Calculated properties

Task: estimate the GFN1-xTB (tight binding) result for GaAl$_{3}$As$_{2}$P$_{2}$ [Pm] (-4.5% axial strain along [010] at fixed cross-section).
Answer: energy relative to the unstrained cell 18.36 meV/atom and uniaxial stress, positive in tension -6.300 GPa

Task: estimate the PET-OMat-S (machine-learned potential) result for fergusonite lutetium orthotantalate [C2/c] ((001)-plane biaxial strain: +1%).
Answer: energy relative to the unstrained cell 1.752 meV/atom and mean in-plane stress, positive in tension 2.312 GPa